Simulation summary

a trigonal Y2Cu2GeSn(11-20) slab (P3m1, trigonal) (film thickness 6.5 Å) was studied in r2SCAN+SOC (remark: doubtful: it includes the strain energy of another functional's geometry), where its specific surface energy equals 1.47 J m⁻².

The (110) surface of IrRh2Pt (P4/mmm) (7.6 Å film) was studied in DFT (r2SCAN), where its specific surface energy equals 2.70 J m⁻².

Within DFT (LDA), an orthorhombic HgP2(100) slab (Pna2_1, orthorhombic) (film thickness 4.9 Å) (remark: doubtful: it includes the strain energy of another functional's geometry) is found to have a specific surface energy of 0.60 J m⁻².

a triclinic Na3LiWO5(110) slab (P-1, triclinic) (film thickness 8.7 Å) was studied in DFT (r2SCAN), where its specific surface energy equals 0.52 J m⁻².

Within DFT (r2SCAN), the (11-20) surface of KLi2AsBr6 (R-3) (10.0 Å film) (remark: doubtful: it includes the strain energy of another functional's geometry) is found to have a specific surface energy of 0.17 J m⁻².

a tetragonal Y5PdIn4(101) slab (P4/mmm, tetragonal) (film thickness 13.8 Å) was studied in DFT (PBEsol), where its specific surface energy equals 1.31 J m⁻².

Within DFT (LDA), a monoclinic IrSiTe(010) slab (P2_1/c, monoclinic) (film thickness 9.4 Å) (remark: doubtful: it includes the strain energy of another functional's geometry) is found to have a specific surface energy of 1.64 J m⁻².

an orthorhombic Ag5Cu4(010) slab (Fmmm, orthorhombic) (film thickness 8.1 Å) was studied in MEAM (force field), where its specific surface energy equals 1.04 J m⁻².